First-principles data

When a (11-20)-oriented rhombohedral KAsF6 surface [R-3] (top layer F, then F and F, from the bulk band edges) is calculated with DFT (r2SCAN), the valence band maximum below the vacuum level is 10.20 eV. We ran hybrid DFT (HSE06) on the point defect W_Si in 4H-SiC (Wyckoff site 2a, x = 0, y = 0, z = 0) and found that its E_ZPL (hole capture, initial charge 0) is 1.66 eV, its dFC (hole capture, initial charge state 0) is 0.35 eV, its mean phonon energy of the q → q + 1 hole-capture transition with q = 0 is 91 meV, its Huang–Rhys factor (lower bound) for hole capture in the 0 charge state is 3.8, its luminescence band maximum for radiative capture of a hole by the defect with charge 0 is 1.31 eV and its luminescence band width at 300 K for capture of a hole by the defect with charge 0 is 0.43 eV. We ran r²SCAN+rVV10 on triclinic C12H10Cd2N16 [P-1] and found that its energy per unit area required to peel a layer from the bulk is 19.3 meV/Å², its layer exfoliation energy (ΔE_exf) is 23 meV/atom, its E_exf (unrelaxed layer) is 23.6 meV/Å² and its depth of the monolayer valence band maximum below the vacuum level is 4.75 eV. We ran hybrid DFT (HSE06) on a (001)-oriented tetragonal scheelite LuNbO4 surface (top layer 2 O, then LuNb, from the bulk band edges) and found that its electron affinity is 3.25 eV.